Relaxed structures from a DFT study of these cases:
- C on O's site with added H near the interface of amorphous Al2O3 on bixbyite In2O3(001)
- C on O's site near the interface of amorphous Al2O3 on bixbyite In2O3(001)

They can include metastable forms and reference structures, such as a clean host or a free molecule. Learned potentials proposed many of the starting structures, and made any amorphous part.

A periodic cell (Al44CIn48O137, charge +1, net moment 1 μB), relaxed in r2SCAN:
230
Lattice="10.1571 0 0 0 10.1571 0 0 0 26.5713" pbc="T T T"
O 6.597 4.027 0.109
O 1.98 4.537 0.197
O 3.883 9.409 0.323
In 2.657 7.724 0.927
In 0.109 4.936 1.026
In 7.895 2.668 1.133
In 7.602 7.711 1.132
In 0.215 9.796 1.072
In 5.279 0.531 1.244
In 2.724 2.8 1.176
In 5.308 5.39 1.168
O 9.314 1.212 2.092
O 1.19 6.412 2.121
O 6.313 9.067 2.117
O 4.211 4.003 2.214
O 3.995 6.758 2.289
O 1.72 9.126 2.402
O 3.652 1.317 2.518
O 8.766 4.124 2.469
O 6.761 6.295 2.487
O 9.069 8.627 2.455
O 6.501 1.71 2.613
O 1.381 3.608 2.633
In 7.822 0.096 3.312
In 2.652 5.221 3.286
In 0.476 7.731 3.635
In 5.502 7.725 3.631
In 4.909 2.653 3.739
In 9.984 2.666 3.659
In 2.654 0.138 3.961
In 7.78 5.206 4.023
O 3.996 8.703 4.732
O 1.341 1.689 4.815
O 6.431 3.662 4.81
O 9.092 6.792 4.785
O 6.778 9.171 4.836
O 8.735 1.254 4.853
O 3.644 4.122 4.885
O 1.722 6.332 4.864
O 9.197 4.015 5.244
O 6.308 6.422 5.211
O 1.239 9.095 5.191
O 4.084 1.317 5.26
In 0.14 0.479 6.196
In 2.673 2.693 6.198
In 7.765 2.682 6.201
In 5.205 4.889 6.205
In 0.141 5.573 6.198
In 2.658 7.766 6.187
In 7.74 7.764 6.182
In 5.217 9.948 6.176
O 6.32 1.351 7.166
O 1.252 4.038 7.189
O 4.087 6.432 7.17
O 9.168 9.108 7.162
O 6.781 4.115 7.545
O 8.714 6.352 7.538
O 3.624 9.199 7.529
O 1.698 1.274 7.567
O 9.097 1.716 7.625
O 1.322 6.812 7.635
O 6.397 8.739 7.609
O 4.006 3.657 7.651
In 7.735 0.16 8.371
In 2.669 5.238 8.394
In 0.478 2.69 8.729
In 5.559 2.706 8.741
In 4.84 7.791 8.717
In 9.929 7.777 8.736
In 2.661 0.169 9.082
In 7.734 5.25 9.065
O 9.093 3.656 9.849
O 6.383 6.83 9.83
O 6.787 1.29 9.931
O 4.001 1.751 9.908
O 3.618 6.377 9.93
O 1.304 8.765 9.883
O 8.696 9.218 9.921
O 1.694 4.122 9.958
O 6.333 4.074 10.307
O 9.148 6.434 10.313
O 4.059 9.162 10.311
O 1.233 1.368 10.356
In 0.115 4.867 11.245
In 7.691 7.794 11.246
In 5.191 0.551 11.275
In 2.658 2.725 11.302
In 7.764 2.729 11.257
In 5.211 5.63 11.266
In 2.661 7.809 11.256
In 0.084 9.995 11.271
O 4.091 4.085 12.207
O 1.232 6.399 12.196
O 6.263 9.158 12.208
O 9.182 1.382 12.394
O 6.41 1.841 12.635
O 8.743 4.135 12.632
O 6.758 6.389 12.628
O 9.063 8.748 12.62
O 3.99 6.885 12.664
O 1.57 9.154 12.71
O 3.61 1.38 12.781
O 1.363 3.656 12.793
In 7.672 0.157 13.365
In 2.672 5.342 13.434
In 0.359 7.616 13.693
In 4.905 2.843 13.786
In 9.973 2.774 13.912
In 5.525 7.777 13.925
In 2.589 0.139 14.141
In 7.857 5.322 14.14
O 8.919 6.976 14.848
O 3.862 4.431 14.876
O 7.026 9.059 14.858
O 1.692 6.566 15.013
O 6.649 3.64 15.058
O 1.011 1.306 15.197
O 5.625 1.325 15.193
O 8.558 1.312 15.196
C 3.97 8.841 15.224
O 6.204 6.245 15.349
O 9.336 4.178 15.361
Al 7.086 2.072 15.78
Al 8.04 8.113 15.861
O 3.467 8.038 16.106
Al 4.649 0.335 16.237
Al 9.838 0.569 16.214
Al 6.059 4.8 16.289
O 1.601 3.866 16.363
Al 3.205 4.627 16.477
O 9.373 9.086 16.634
O 3.388 1.422 16.71
Al 0.058 4.8 16.742
Al 1.91 7.169 16.709
Al 1.837 2.136 16.893
O 4.746 3.982 17.196
O 0.217 6.509 17.255
O 7.523 4.887 17.384
O 7.279 7.734 17.395
O 7.291 2.076 17.539
O 5.639 9.936 17.546
O 2.946 5.965 17.62
O 0.461 1.25 17.659
O 1.505 8.559 17.828
Al 9.928 8.111 18.246
Al 8.02 3.471 18.426
O 9.789 3.988 18.381
Al 7.625 6.339 18.378
Al 5.901 8.339 18.498
O 2.372 2.945 18.557
Al 4.146 3.129 18.636
Al 6.505 0.826 18.738
O 4.173 8.072 18.887
O 6.108 6.522 19.213
Al 2.6 8.769 19.194
Al 0.696 0.743 19.368
O 4.984 1.753 19.402
Al 3.633 6.326 19.353
O 8.908 6.963 19.438
Al 1.061 3.659 19.537
O 9.716 9.516 19.525
O 6.795 9.395 19.604
O 2.408 0.274 19.733
O 6.904 3.883 19.694
O 4.241 4.553 19.694
O 7.7 1.431 20.004
O 2.105 7.294 20.046
O 0.275 2.224 20.262
Al 5.936 5.282 20.548
O 1.861 4.798 20.633
Al 8.22 9.847 20.648
Al 3.961 0.994 20.81
Al 6.535 2.559 20.934
O 4.359 6.357 21.138
Al 8.527 6.823 21.229
Al 1.536 6.377 21.447
O 3.109 2.435 21.512
Al 3.669 4.221 21.517
O 5.581 1.215 21.749
Al 9.363 2.292 21.719
O 7.281 5.708 21.656
O 3.744 9.493 21.745
O 5.475 3.939 21.77
O 7.886 8.401 21.789
O 9.197 0.529 22.003
O 10.008 6.172 21.965
O 7.821 2.981 22.09
Al 4.031 7.73 22.2
O 0.269 3.414 22.609
O 2.377 7.33 22.72
O 1.495 0.934 22.932
Al 1.951 2.805 22.953
Al 6.927 4.237 23.075
O 2.87 4.447 23.096
Al 2.939 10.129 23.188
Al 0.016 0.034 23.401
Al 9.966 4.992 23.387
Al 6.955 8.304 23.351
Al 5.736 1.177 23.498
O 5.235 7.761 23.49
O 0.124 8.526 23.919
O 6.915 10.021 23.986
O 4.104 0.901 24.108
O 8.432 4.688 24.122
O 6.119 5.401 24.132
O 6.173 2.733 24.151
O 7.965 7.365 24.416
O 0.914 5.84 24.486
Al 1.762 7.63 24.484
O 2.521 9.282 24.613
O 1.741 2.993 24.716
O 9.499 1.019 24.766
Al 4.873 6.365 24.903
Al 2.459 4.789 25.042
Al 7.498 5.777 25.256
O 3.166 6.758 25.314
Al 7.934 0.338 25.388
Al 9.459 7.758 25.388
Al 0.48 2.175 25.61
Al 5.358 3.217 25.636
O 4.249 4.601 25.582
Al 3.226 0.417 25.744
O 6.07 6.747 26.27
O 0.902 8.024 26.284
O 8.629 9.131 26.305
O 4.248 1.954 26.424
O 6.934 1.179 26.499
O 8.818 6.32 26.513
O 1.592 1.074 26.553
O 9.604 3.178 26.554

A periodic cell (Al44CIn48O137, charge +1, net moment 1 μB), relaxed in r2SCAN:
230
Lattice="10.1571 0 0 0 10.1571 0 0 0 26.5713" pbc="T T T"
O 6.586 4.015 0.112
O 1.974 4.528 0.196
O 3.881 9.401 0.319
In 2.656 7.716 0.927
In 0.105 4.931 1.028
In 7.892 2.661 1.134
In 7.604 7.704 1.135
In 0.213 9.792 1.068
In 5.274 0.521 1.246
In 2.718 2.791 1.176
In 5.311 5.382 1.176
O 9.311 1.205 2.086
O 1.189 6.407 2.116
O 6.311 9.058 2.112
O 4.208 3.993 2.211
O 3.995 6.748 2.287
O 1.718 9.12 2.394
O 3.649 1.31 2.513
O 8.762 4.118 2.468
O 6.762 6.288 2.487
O 9.069 8.622 2.453
O 6.497 1.702 2.612
O 1.376 3.605 2.63
In 7.82 0.089 3.309
In 2.651 5.213 3.283
In 0.474 7.725 3.631
In 5.501 7.717 3.628
In 4.906 2.645 3.738
In 9.981 2.66 3.656
In 2.65 0.131 3.957
In 7.777 5.198 4.024
O 3.992 8.693 4.719
O 8.733 1.25 4.846
O 1.339 1.684 4.806
O 6.429 3.655 4.803
O 9.09 6.783 4.779
O 6.774 9.162 4.827
O 3.643 4.114 4.885
O 1.72 6.323 4.853
O 9.197 4.008 5.24
O 6.304 6.413 5.208
O 1.238 9.089 5.182
O 4.08 1.309 5.252
In 0.139 0.476 6.189
In 2.671 2.684 6.197
In 7.762 2.676 6.195
In 5.205 4.878 6.208
In 0.141 5.565 6.19
In 2.657 7.754 6.176
In 7.735 7.755 6.176
In 5.213 9.938 6.165
O 6.313 1.344 7.15
O 9.162 9.103 7.135
O 1.251 4.032 7.19
O 4.082 6.419 7.168
O 6.782 4.103 7.538
O 8.714 6.343 7.533
O 3.621 9.188 7.506
O 1.695 1.27 7.554
O 9.094 1.716 7.62
O 1.319 6.8 7.614
O 6.389 8.729 7.595
O 4.002 3.646 7.655
In 7.726 0.156 8.351
In 2.662 5.232 8.4
In 0.47 2.703 8.726
In 5.554 2.688 8.738
In 4.833 7.78 8.707
In 9.929 7.772 8.711
In 2.656 0.147 9.057
In 7.754 5.231 9.059
O 6.388 6.804 9.794
O 1.303 8.74 9.846
O 6.773 1.276 9.917
O 3.991 1.725 9.912
O 9.099 3.665 9.86
O 3.6 6.374 9.936
O 8.69 9.207 9.876
O 1.693 4.144 9.986
O 1.222 1.364 10.305
O 6.341 4.057 10.288
O 9.18 6.442 10.323
O 4.062 9.144 10.282
In 7.757 2.71 11.25
In 5.231 5.602 11.237
In 7.665 7.801 11.21
In 0.073 10.009 11.219
In 5.171 0.526 11.281
In 2.641 2.659 11.298
In 0.111 4.896 11.29
In 2.658 7.828 11.275
O 4.143 3.99 12.179
O 6.236 9.134 12.194
O 9.165 1.39 12.357
O 1.176 6.419 12.506
O 9.013 8.795 12.538
O 6.39 1.81 12.616
O 8.714 4.139 12.63
O 6.761 6.394 12.596
O 3.975 6.8 12.61
O 1.643 9.223 12.566
O 1.336 3.641 12.724
O 3.559 1.345 12.856
In 2.74 5.202 13.276
In 7.648 0.139 13.363
In 0.276 7.89 13.746
In 4.905 2.76 13.828
In 9.916 2.785 13.902
In 5.482 7.731 13.924
In 7.879 5.367 14.128
In 2.396 0.182 14.233
O 6.99 9.007 14.842
O 3.807 4.466 14.864
O 8.922 7.024 14.905
O 6.67 3.511 15.067
O 5.623 1.2 15.174
O 8.591 1.193 15.181
O 1.028 1.651 15.159
C 3.844 8.666 15.16
O 0.776 9.283 15.18
O 9.351 4.245 15.34
O 6.18 6.109 15.267
O 2.948 7.709 15.556
Al 7.105 1.927 15.78
Al 7.985 8.136 15.929
Al 9.993 0.338 16.083
Al 4.554 0.218 16.168
Al 6.11 4.7 16.258
O 1.647 4.015 16.407
O 3.304 1.372 16.5
Al 3.264 4.712 16.506
Al 0.066 4.816 16.738
Al 1.805 2.197 16.783
Al 1.956 7.325 16.985
O 9.081 9.129 16.959
O 0.387 6.522 17.086
O 4.753 3.967 17.191
O 7.017 7.633 17.318
O 7.521 4.883 17.391
O 7.286 2.081 17.538
O 5.59 9.99 17.521
O 0.525 1.171 17.577
O 3.1 6.081 17.645
O 1.457 8.62 18.068
Al 8.03 3.47 18.422
O 9.8 4.009 18.364
Al 7.472 6.337 18.374
Al 9.826 8.266 18.355
Al 5.851 8.432 18.444
O 2.387 2.924 18.517
Al 6.512 0.852 18.71
Al 4.149 3.151 18.655
O 4.155 8.188 18.895
O 5.946 6.479 19.217
Al 0.722 0.768 19.309
O 4.987 1.77 19.409
Al 3.85 6.39 19.37
O 8.823 7.001 19.359
Al 2.601 8.796 19.419
Al 1.077 3.649 19.509
O 6.829 9.403 19.547
O 6.912 3.891 19.697
O 4.237 4.547 19.73
O 9.735 9.569 19.653
O 2.421 0.336 19.801
O 7.687 1.442 20.01
O 2.216 7.239 20.125
O 0.26 2.23 20.227
Al 5.946 5.255 20.602
O 1.844 4.739 20.656
Al 8.203 9.887 20.674
Al 3.961 1.01 20.817
Al 6.531 2.554 20.936
O 4.414 6.345 21.204
Al 8.536 6.846 21.21
O 3.121 2.435 21.547
Al 3.662 4.213 21.526
Al 1.578 6.314 21.484
O 7.304 5.725 21.636
Al 9.36 2.301 21.701
O 3.727 9.466 21.737
O 5.585 1.196 21.751
O 5.479 3.921 21.795
O 7.869 8.413 21.779
O 10.015 6.18 21.938
O 9.156 0.559 22.043
O 7.818 2.986 22.089
Al 4.032 7.712 22.244
O 0.257 3.415 22.608
O 2.382 7.312 22.755
O 1.483 0.934 22.93
Al 1.935 2.809 22.952
Al 6.922 4.194 23.112
O 2.843 4.472 23.09
Al 2.924 10.125 23.184
Al 0.002 0.044 23.409
Al 9.949 4.997 23.376
Al 6.955 8.299 23.356
Al 5.734 1.16 23.503
O 5.236 7.768 23.527
O 0.116 8.532 23.919
O 6.915 10.013 23.993
O 4.1 0.888 24.101
O 8.425 4.675 24.129
O 6.117 5.397 24.127
O 6.172 2.717 24.162
O 7.97 7.354 24.408
O 0.893 5.841 24.485
Al 1.754 7.631 24.497
O 2.514 9.28 24.613
O 1.738 2.992 24.713
O 9.497 1.017 24.786
Al 4.868 6.352 24.913
Al 2.448 4.79 25.044
Al 7.494 5.776 25.256
O 3.158 6.75 25.329
Al 7.932 0.332 25.396
Al 9.457 7.751 25.385
Al 0.479 2.177 25.616
Al 5.348 3.204 25.645
O 4.243 4.59 25.568
Al 3.224 0.409 25.742
O 6.07 6.733 26.271
O 0.899 8.019 26.28
O 8.623 9.12 26.305
O 4.241 1.943 26.42
O 6.927 1.172 26.501
O 8.814 6.315 26.512
O 1.592 1.072 26.553
O 9.599 3.179 26.556

A periodic cell (Al44CIn48O137, charge +2, net moment 2 μB), relaxed in r2SCAN:
230
Lattice="10.1571 0 0 0 10.1571 0 0 0 26.5713" pbc="T T T"
O 6.6 4.035 0.107
O 1.986 4.542 0.205
O 3.888 9.414 0.322
In 2.663 7.732 0.933
In 0.114 4.941 1.032
In 7.899 2.675 1.135
In 7.61 7.719 1.137
In 0.221 9.805 1.076
In 5.284 0.535 1.245
In 2.729 2.803 1.181
In 5.319 5.396 1.179
O 9.319 1.218 2.096
O 1.197 6.418 2.127
O 6.318 9.073 2.122
O 4.218 4.008 2.217
O 4.001 6.764 2.296
O 1.725 9.133 2.408
O 3.659 1.321 2.522
O 8.772 4.129 2.474
O 6.769 6.303 2.494
O 9.076 8.634 2.459
O 6.507 1.716 2.614
O 1.389 3.612 2.64
In 7.827 0.101 3.312
In 2.658 5.226 3.288
In 0.481 7.737 3.637
In 5.507 7.731 3.634
In 4.915 2.656 3.74
In 9.989 2.67 3.659
In 2.66 0.143 3.964
In 7.786 5.21 4.025
O 4.003 8.707 4.743
O 1.345 1.693 4.824
O 6.435 3.666 4.813
O 9.099 6.796 4.792
O 6.785 9.177 4.843
O 8.741 1.256 4.859
O 3.648 4.127 4.892
O 1.728 6.335 4.873
O 9.202 4.018 5.25
O 6.313 6.427 5.218
O 1.246 9.099 5.199
O 4.089 1.322 5.267
In 0.144 0.482 6.194
In 2.677 2.697 6.198
In 7.77 2.683 6.196
In 5.209 4.893 6.203
In 0.147 5.576 6.197
In 2.664 7.77 6.188
In 7.745 7.767 6.181
In 5.222 9.951 6.176
O 6.325 1.351 7.171
O 1.255 4.044 7.199
O 4.091 6.433 7.184
O 9.178 9.11 7.173
O 6.782 4.113 7.546
O 8.723 6.357 7.545
O 3.627 9.201 7.547
O 1.702 1.276 7.584
O 9.099 1.718 7.631
O 1.332 6.822 7.65
O 6.403 8.741 7.617
O 4.005 3.658 7.662
In 7.744 0.159 8.365
In 2.672 5.242 8.394
In 0.481 2.691 8.725
In 5.559 2.7 8.729
In 4.844 7.793 8.714
In 9.939 7.782 8.736
In 2.66 0.168 9.091
In 7.741 5.246 9.053
O 6.385 6.825 9.831
O 6.788 1.279 9.932
O 4.006 1.751 9.931
O 9.099 3.657 9.851
O 1.302 8.766 9.934
O 8.704 9.223 9.933
O 1.699 4.125 9.967
O 3.616 6.381 9.951
O 6.336 4.062 10.304
O 9.155 6.435 10.317
O 4.057 9.161 10.334
O 1.236 1.366 10.382
In 7.764 2.719 11.24
In 0.121 4.872 11.235
In 5.209 5.612 11.235
In 7.706 7.79 11.226
In 5.205 0.544 11.263
In 2.659 2.73 11.299
In 2.667 7.812 11.277
In 0.084 9.995 11.291
O 4.087 4.092 12.213
O 1.235 6.404 12.212
O 6.262 9.137 12.211
O 9.162 1.37 12.394
O 6.405 1.832 12.633
O 8.747 4.128 12.621
O 6.769 6.356 12.606
O 9.057 8.75 12.643
O 3.992 6.888 12.697
O 3.615 1.391 12.827
O 1.368 3.646 12.804
O 1.588 9.161 12.812
In 7.65 0.148 13.38
In 2.662 5.331 13.443
In 0.344 7.608 13.709
In 4.921 2.865 13.778
In 5.565 7.715 13.846
In 9.952 2.762 13.88
In 7.862 5.301 14.129
In 2.551 0.255 14.173
O 8.883 6.971 14.842
O 3.869 4.439 14.887
O 6.924 9.03 14.869
O 1.678 6.556 15.021
O 0.932 1.258 15.141
O 6.643 3.664 15.051
O 8.518 1.278 15.188
O 5.644 1.352 15.198
C 3.928 8.877 15.229
O 9.311 4.133 15.359
O 6.192 6.265 15.355
Al 7.098 2.106 15.782
Al 7.977 8.085 15.859
O 3.429 8.082 16.061
Al 4.704 0.333 16.219
Al 9.793 0.54 16.207
O 1.585 3.839 16.34
Al 6.049 4.811 16.293
O 3.252 1.272 16.385
Al 3.196 4.592 16.484
O 9.332 9.058 16.619
Al 0.028 4.759 16.74
Al 1.851 7.107 16.725
Al 1.818 2.113 16.867
O 4.745 3.939 17.191
O 0.185 6.467 17.251
O 7.517 4.882 17.388
O 7.256 7.728 17.412
O 7.293 2.079 17.537
O 0.457 1.224 17.632
O 2.954 5.954 17.601
O 5.628 9.944 17.558
O 1.484 8.521 17.808
Al 9.897 8.098 18.244
Al 8.017 3.46 18.446
O 9.795 3.951 18.373
Al 7.611 6.329 18.394
O 2.423 2.905 18.497
Al 5.896 8.338 18.525
Al 6.507 0.836 18.746
Al 4.186 3.172 18.687
O 4.159 8.071 18.853
O 6.098 6.53 19.227
Al 2.582 8.755 19.18
Al 0.684 0.726 19.358
O 4.968 1.741 19.376
Al 3.634 6.339 19.367
O 8.903 6.957 19.437
Al 1.091 3.632 19.514
O 9.7 9.509 19.507
O 6.787 9.41 19.615
O 2.398 0.264 19.698
O 6.883 3.891 19.692
O 4.244 4.582 19.709
O 7.708 1.451 19.994
O 2.105 7.284 20.039
O 0.295 2.213 20.247
O 1.869 4.791 20.594
Al 5.939 5.308 20.581
Al 8.22 9.85 20.658
Al 3.969 0.991 20.81
Al 6.552 2.575 20.952
O 4.368 6.384 21.142
Al 8.543 6.827 21.242
O 3.113 2.44 21.491
Al 3.679 4.216 21.529
Al 1.551 6.361 21.452
O 5.591 1.228 21.739
Al 9.381 2.297 21.715
O 7.297 5.712 21.661
O 3.742 9.506 21.737
O 5.481 3.948 21.778
O 7.893 8.405 21.789
O 9.207 0.534 21.992
O 10.023 6.168 21.964
O 7.841 2.992 22.09
Al 4.034 7.745 22.216
O 0.28 3.424 22.594
O 2.379 7.337 22.716
O 1.496 0.946 22.923
Al 1.952 2.811 22.953
Al 6.942 4.234 23.098
O 2.857 4.46 23.076
Al 2.939 10.141 23.187
Al 0.02 0.041 23.403
Al 9.975 4.994 23.395
Al 6.962 8.309 23.359
Al 5.741 1.181 23.497
O 5.242 7.773 23.495
O 0.129 8.533 23.919
O 6.923 10.03 23.981
O 4.105 0.917 24.098
O 6.182 2.739 24.148
O 8.442 4.688 24.131
O 6.131 5.412 24.132
O 7.975 7.369 24.418
O 0.921 5.847 24.489
Al 1.767 7.638 24.488
O 2.529 9.289 24.608
O 1.74 3.008 24.712
O 9.503 1.032 24.76
Al 4.879 6.363 24.91
Al 2.46 4.802 25.054
Al 7.505 5.783 25.266
O 3.171 6.761 25.311
Al 7.94 0.347 25.389
Al 9.466 7.766 25.393
Al 0.484 2.185 25.613
Al 5.363 3.218 25.639
O 4.252 4.6 25.565
Al 3.231 0.423 25.746
O 6.075 6.75 26.275
O 0.912 8.032 26.284
O 8.635 9.142 26.306
O 4.251 1.957 26.423
O 1.597 1.081 26.55
O 6.935 1.19 26.495
O 8.825 6.329 26.518
O 9.609 3.186 26.558

A periodic cell (Al44CIn48O137), relaxed in r2SCAN:
230
Lattice="10.1571 0 0 0 10.1571 0 0 0 26.5713" pbc="T T T"
O 6.593 4.023 0.103
O 1.972 4.525 0.185
O 3.881 9.401 0.32
In 2.653 7.714 0.918
In 0.106 4.928 1.019
In 7.892 2.662 1.128
In 7.597 7.702 1.128
In 0.21 9.785 1.066
In 5.275 0.525 1.242
In 2.72 2.794 1.169
In 5.3 5.385 1.161
O 9.312 1.204 2.084
O 1.187 6.404 2.113
O 6.311 9.061 2.11
O 4.208 3.995 2.206
O 3.991 6.751 2.283
O 9.066 8.619 2.449
O 1.718 9.119 2.393
O 3.65 1.312 2.511
O 8.763 4.118 2.461
O 6.756 6.286 2.479
O 6.498 1.705 2.608
O 1.377 3.605 2.624
In 7.822 0.09 3.308
In 2.649 5.215 3.283
In 0.476 7.726 3.63
In 5.5 7.72 3.628
In 4.908 2.65 3.736
In 9.982 2.661 3.655
In 2.653 0.133 3.956
In 7.779 5.202 4.019
O 3.994 8.7 4.717
O 8.735 1.253 4.844
O 1.342 1.686 4.803
O 6.432 3.659 4.801
O 9.091 6.788 4.774
O 6.776 9.167 4.826
O 3.645 4.118 4.875
O 1.722 6.33 4.854
O 4.086 1.314 5.25
O 9.198 4.013 5.234
O 6.31 6.419 5.201
O 1.238 9.093 5.18
In 0.142 0.478 6.194
In 2.675 2.69 6.196
In 7.766 2.682 6.2
In 5.207 4.887 6.204
In 0.14 5.57 6.196
In 2.659 7.765 6.182
In 7.741 7.763 6.18
In 5.219 9.948 6.174
O 9.168 9.107 7.149
O 6.323 1.352 7.159
O 1.254 4.035 7.178
O 4.09 6.434 7.154
O 6.786 4.117 7.536
O 8.714 6.349 7.526
O 3.627 9.2 7.509
O 1.701 1.272 7.552
O 9.101 1.717 7.616
O 4.012 3.659 7.638
O 1.321 6.809 7.619
O 6.4 8.741 7.598
In 7.737 0.162 8.374
In 2.672 5.238 8.391
In 0.481 2.69 8.729
In 5.565 2.712 8.745
In 4.845 7.791 8.714
In 9.933 7.779 8.732
In 2.67 0.17 9.072
In 7.738 5.254 9.067
O 9.096 3.658 9.843
O 6.391 6.832 9.817
O 6.796 1.303 9.929
O 4.007 1.752 9.884
O 1.696 4.123 9.948
O 3.624 6.378 9.913
O 1.314 8.767 9.852
O 8.705 9.221 9.909
O 1.24 1.37 10.336
O 6.34 4.079 10.305
O 9.154 6.435 10.3
O 4.071 9.162 10.29
In 0.117 4.868 11.248
In 2.664 7.809 11.244
In 7.694 7.798 11.249
In 5.194 0.555 11.276
In 2.667 2.726 11.295
In 7.774 2.738 11.268
In 5.22 5.64 11.275
In 0.095 9.998 11.264
O 4.1 4.082 12.193
O 1.224 6.402 12.191
O 6.285 9.174 12.187
O 9.207 1.395 12.395
O 6.43 1.847 12.646
O 8.75 4.146 12.637
O 6.758 6.41 12.625
O 3.985 6.877 12.645
O 9.075 8.752 12.608
O 3.635 1.382 12.743
O 1.58 9.147 12.668
O 1.367 3.656 12.781
In 7.696 0.162 13.353
In 2.671 5.344 13.42
In 0.374 7.629 13.697
In 4.914 2.848 13.781
In 9.994 2.787 13.934
In 5.471 7.843 13.945
In 2.655 0.083 14.107
In 7.859 5.354 14.135
O 3.858 4.429 14.857
O 8.924 7.007 14.854
O 7.044 9.101 14.858
O 1.667 6.529 15.025
O 6.669 3.654 15.058
O 8.585 1.338 15.205
O 5.603 1.365 15.231
O 1.067 1.355 15.261
O 6.204 6.265 15.33
O 9.353 4.213 15.361
C 4.038 8.894 15.394
Al 7.094 2.08 15.782
Al 8.04 8.145 15.862
O 3.465 7.981 16.129
Al 9.867 0.589 16.226
Al 4.619 0.4 16.306
Al 6.065 4.824 16.274
O 1.618 3.895 16.383
Al 3.215 4.675 16.456
Al 0.08 4.834 16.739
Al 1.925 7.192 16.706
O 9.369 9.113 16.657
Al 1.844 2.168 16.923
O 3.513 1.62 16.962
O 4.75 4.049 17.189
O 0.216 6.54 17.265
O 7.523 4.909 17.376
O 7.262 7.751 17.389
O 7.307 2.084 17.548
O 2.922 5.973 17.637
O 5.642 9.966 17.588
O 0.475 1.253 17.684
O 1.509 8.581 17.838
Al 9.937 8.128 18.25
Al 8.021 3.501 18.407
O 9.781 4.016 18.384
Al 7.62 6.359 18.369
Al 4.096 3.032 18.525
Al 5.893 8.353 18.501
O 2.308 2.963 18.609
Al 6.528 0.83 18.759
O 4.177 8.064 18.918
O 6.107 6.516 19.215
Al 2.603 8.761 19.205
Al 3.629 6.293 19.339
Al 0.71 0.754 19.384
O 5.016 1.773 19.441
O 8.898 6.972 19.441
Al 1.02 3.676 19.558
O 6.812 9.381 19.615
O 9.733 9.519 19.55
O 2.422 0.272 19.748
O 6.929 3.878 19.699
O 4.226 4.5 19.66
O 7.708 1.414 20.035
O 2.095 7.289 20.052
O 0.251 2.227 20.278
Al 5.923 5.248 20.518
O 1.843 4.793 20.661
Al 8.228 9.835 20.657
Al 3.964 0.989 20.813
Al 6.507 2.545 20.921
O 4.337 6.316 21.131
Al 8.505 6.81 21.223
Al 1.52 6.377 21.446
O 3.1 2.415 21.528
Al 3.651 4.207 21.484
Al 9.329 2.278 21.718
O 7.255 5.698 21.656
O 3.743 9.472 21.749
O 5.574 1.193 21.764
O 5.46 3.922 21.76
O 7.883 8.388 21.8
O 9.185 0.518 22.025
O 9.989 6.163 21.965
O 7.794 2.969 22.095
Al 4.023 7.705 22.181
O 0.25 3.392 22.622
O 2.37 7.318 22.723
O 1.493 0.914 22.939
Al 1.943 2.792 22.946
Al 6.908 4.237 23.054
O 2.87 4.428 23.095
Al 2.939 10.109 23.188
Al 6.944 8.29 23.349
Al 0.015 0.021 23.407
Al 9.953 4.978 23.38
Al 5.73 1.165 23.503
O 5.224 7.741 23.481
O 0.116 8.509 23.921
O 6.904 10.004 23.996
O 4.102 0.877 24.117
O 8.418 4.68 24.116
O 6.105 5.386 24.134
O 6.162 2.722 24.155
O 7.951 7.353 24.419
O 0.905 5.824 24.481
Al 1.754 7.618 24.482
O 2.508 9.27 24.617
O 1.741 2.973 24.714
O 9.497 1.001 24.776
Al 4.863 6.359 24.895
Al 2.453 4.769 25.025
Al 7.486 5.76 25.253
O 3.158 6.753 25.315
Al 7.929 0.323 25.388
Al 9.45 7.741 25.384
Al 0.477 2.163 25.608
Al 5.351 3.214 25.631
O 4.24 4.595 25.587
Al 3.221 0.406 25.741
O 6.059 6.741 26.265
O 0.892 8.009 26.283
O 8.622 9.115 26.304
O 4.245 1.948 26.423
O 6.934 1.167 26.502
O 9.6 3.17 26.547
O 8.809 6.306 26.51
O 1.589 1.064 26.554
